C14 Os2Sc
functional: revTPSS
local spin moment on Os: 0.00 μB